- the product complex of the gas-phase protolysis MnCp2 + HBr → MnCpBr + CpH, sextet: ωB97X-D3(BJ) Mn-C distance (bond that the reaction breaks) 2.68 Å, Mn-C Mayer bond order (bond that the reaction breaks) 0.38, H-Br distance (bond that the reaction breaks) 4.47 Å, H-Br Mayer bond order (bond that the reaction breaks) 0.00, Mn-Br distance (bond that the reaction forms) 2.40 Å, Mn-Br Mayer bond order (bond that the reaction forms) 0.86